Compound & Space group & System & Method & Nearest-neighbour distance d$_{NN}$ of K (neighbour: O), charge -1 [Å] & Distance of the K atom from the lattice site, charge -1 [Å] & Nearest-neighbour distance d$_{NN}$ of K (neighbour: O), charge -2 [Å] & Distance of the K atom from the lattice site, charge -2 [Å] \\
\hline
magnesium aluminate spinel & Fd$\bar{3}$m & potassium atom occupying an aluminum lattice site & DD-RSH-CAM & 2.27 & 0.10 & 2.34 & 0.00 \\